- the reaction MoOBr* → MoBr* + O* on Si-terminated Mo3Si(110) precovered with 8.9 O per nm², 1.35 nm² cell: RPBE//rev-vdW-DF2 (remark: this method puts whole depositions too far uphill; the surface itself rearranges; the layer rearranges into a lower form than its reference; the layer has a lower arrangement that the search missed) surface reaction energy ΔE, each adsorbate in its own cell -0.18 eV
- ZrSi2 (Cmcm), S migration by the interstitial mechanism, at rest S takes a site of Si and pushes that atom out: DFT (r2SCAN) (remark: not checked against measurements) migration barrier for 3D diffusion without ZPE correction 2.27 eV, ZPE-corrected migration barrier for 3D diffusion 2.28 eV
- P diffusion along the Σ3 (112)[1-10] symmetric tilt grain boundary in bcc Mo: DFT (r2SCAN) (remark: this method missed its lab check) E$_{segr}$ vs the solute in its ground-state site in bulk Mo (<0 = bound) -0.47 eV
- O vacancy complexed with added chlorine near the interface of a HfSiO$_{4}$ film with its Si(001) substrate, 0.4 Å into the amorphous HfSiO4 from interface 1, the upper (001) face of Si against HfSiO4: DFT (r2SCAN) (remark: one site in one model; not checked against measurements) binding energy E$_{b}$ with respect to a free Cl atom (E$_{F}$ at the Si VBM, E$_{b}$ > 0 if bound) 3.02 eV, binding energy relative to an isolated Cl atom with the Fermi level at Si midgap (positive = bound) 2.65 eV, binding energy E$_{b}$ with respect to a free Cl atom (E$_{F}$ at the Si CBM, E$_{b}$ > 0 if bound) 2.27 eV
- the gas-phase protolysis Pt(CH3)2CpI + HI → Pt(CH3)CpI2 + CH4: PW6B95-D3(BJ)//ωB97X-D3(BJ) (remark: the same calculation in ωB97M-V missed its lab check on activation energies) enthalpy of the singlet transition state for step 2 of 2 relative to the separated reactants at 298 K 83.2 kJ mol⁻¹
- InP (F-43m), Ni on In's site at the P core of the 30° Shockley partial, Burgers vector 1/6⟨112⟩, line along ⟨110⟩, glide plane (111), core structure: glide set, with its core atoms paired along the line, one defect per 16.7 Å of line: DFT (r2SCAN) (remark: this method missed its lab check in Si; includes the potential of a charged line, which depends on the cell) binding energy to the dislocation in charge state -1 (positive = attractive) 0.49 eV
- alpha-quartz SiO2 (P3221), S on O's site, charge 0, C1 symmetry: DFT (r2SCAN) average distance between the defect S atom and 2 neighboring Si atoms 2.076 Å, net spin magnetic moment 0 μB
- transport of a substitutional Ta atom with an accompanying vacancy on the Ni sublattice along the Σ3 (112)[1$\bar{1}$0] symmetric tilt grain boundary of CsCl-prototype NiAl: RPBE (remark: not checked against measurements) segregation energy referenced to the identical defect in bulk NiAl (negative values favor segregation) -0.84 eV
- WN (Pm$\bar{3}$m), point defect $\mathrm{C_{i}}$, under 1 bar each of CH4 and H2, if no compound forms: DFT (r2SCAN) (remark: not checked against measurements) log10 of the carbon solubility (atoms per host atom) at 100 °C -10.9, log10 of the carbon solubility (atoms per host atom) at 400 °C -4.1
- W(110), with half a layer of O in threefold hollows (2×1), O atom (in ClMoO2; bonded to Mo, and to W of the surface; one of 2 alike) of the adsorbed product of the step MoO2Cl2 → MoO2Cl* + Cl*, coverage 0.88 per nm²: PBEsol ΔSCF on r2SCAN+rVV10 geometries (remark: its lab check passed, but had no case like this; the product may have lower forms) O 1s core-level binding energy (CLBE, Fermi-level reference, aligned to one measured peak) 530.28 eV
- H/Ru(0001) (1 ML, fcc hollow), B atom (bonded to 4 H, and to 3 Ru of the surface) of intact adsorbed BH3, coverage 0.99 per nm²: r2SCAN ΔSCF on r2SCAN+rVV10 geometries (remark: not checked against measurements; a bond of the surface opens) E$_{B}$(B 1s) + Φ(adsorbate-free surface) − E$_{B}$(B 1s of B bonded to 3 H in gas-phase BH$_{3}$) -3.72 eV, B 1s binding-energy shift excluding final-state relaxation, with the pre-adsorption surface work function added (reference: B bonded to 3 H in gas-phase BH$_{3}$) 0.99 eV, final-state (FS) term of the B 1s CLS (ref. B bound to 3 H in BH$_{3}$ gas, adsorbate-free surface WF added) -4.71 eV
- otherwise H-passivated (110) surface of Si, band of the Si-Cl stretch of Cl bonded to Si (one mode per cell) at the reacting site before the step Cl* + H* → HCl(g) (at two bonded surface atoms (Si-Cl and Ge-H)), 1.3 nm² cell: DFT-PBEsol (remark: not checked against measurements; rough, from few k-points) in-plane infrared intensity I$_{x}$ + I$_{y}$ per cell 67 km/mol
- TiCl$_{3}$ adsorbed on Ti$_{5}$Si$_{3}$(0001) exposing both Si and Ti atoms: detailed balance with unit sticking on rev-vdW-DF2 (remark: this method missed its lab check on binding energies; the program warned about an electronic state) log10 k$_{des}$ (s⁻¹) at 200 °C -27.5, log10 k$_{des}$ (s⁻¹) at 300 °C -19.6, log10 k$_{des}$ (s⁻¹) at 400 °C -14.1
- wurtzite-phase Al$_{0.67}$Sc$_{0.33}$N(0001) layer between two molybdenum (110) contacts held at the same potential, 8 cation planes thick, ordered alloy with zigzag chains of the rarer cation, bcc Mo strained to fit the film, abrupt single-domain model, polarized from bottom to top, with one N moved from the film's outermost layer into the electrode at the top interface, one per 83 Å², neutral cell, planes counted from the interface that the polarization points away from: r2SCAN+rVV10 (remark: not checked against measurements) local band energy relative to E$_{F}$ in cation plane 7, with the defect minus without -0.26 eV, local band energy relative to E$_{F}$ in cation plane 8, with the defect minus without -0.22 eV
- β-Si$_{3}$N$_{4}$(0001) (NH$_{2}$: 6.0 nm⁻², NH: 6.0 nm⁻²), etch step (*N)2SiF2 + CHF3(g) → (*N)SiF3 + *N(CHF2) (CHF3 breaking the Si-N back bond; once the site has reacted with 1 HF; the site also has a dative bond to *NH2), 1.50 nm² cell: rev-vdW-DF2//r2SCAN+rVV10 (remark: r2SCAN+rVV10 missed its lab check on barriers) barrier height ΔE‡ above the adsorbed pre-reaction complex 2.93 eV, energy of the transition state with respect to the infinitely separated reactants 2.49 eV, reverse barrier height 2.28 eV
- surface step Si$_{3}$H$_{8}$* → SiH$_{3}$SiH$_{2}$SiH$_{2}$* + H* on the Ni termination of δ-Ni$_{2}$Si(100) (cell axes b < a < c) covered beforehand with 5.7 CO per nm², 1.05 nm² cell: harmonic transition-state theory on r2SCAN+rVV10//rev-vdW-DF2 (remark: the same calculation in rev-vdW-DF2 missed its lab check on clean surfaces' barriers; the layer rearranges into a higher form than its reference, and a lower one may exist; it may split as it lands) decadic logarithm of the forward rate coefficient in s⁻¹ at 200 °C 12.7, decadic logarithm of the forward rate coefficient in s⁻¹ at 300 °C 12.7, decadic logarithm of the forward rate coefficient in s⁻¹ at 400 °C 12.8